Calculations on N on O's site next to Sc on Hf's site in monoclinic HfO2 (P21/c) (charge +1, spin 1/2, on the O site with 3 Hf at a mean 2.08 Å, about C1 symmetry) with PBEsol on HSE06 geometries yield a sum of Hf atomic spin populations of 0.02 electrons, a sum of N atomic spin populations of 0.72 electrons, a sum of O atomic spin populations of 0.26 electrons and a sum of Sc atomic spin populations of 0.00 electrons.
Calculations on vanadium replacing Hf in hafnon (hafnium silicate) (q = 0, S = 1/2, near-D2d symmetry) with DD-PBE0 on HSE06 geometries yield a sum of Hf atomic spin populations of 0.00 electrons, a sum of O atomic spin populations of -0.06 electrons, a sum of Si atomic spin populations of 0.00 electrons and a sum of V atomic spin populations of 1.05 electrons.
Calculations on an Y–W defect pair (Y_Hf–W_Hf) in ordered Hf0.5Zr0.5O2 (Pc) (polar orthorhombic phase, alternating Hf/Zr (001) layers, charge state 0, S = 1/2, approximately C1 symmetry) with HSE06 hybrid DFT yield a sum of Hf atomic spin populations of 0.00 electrons, a sum of O atomic spin populations of 0.22 electrons, a sum of W atomic spin populations of 0.75 electrons, a sum of Y atomic spin populations of 0.00 electrons and a sum of Zr atomic spin populations of 0.03 electrons.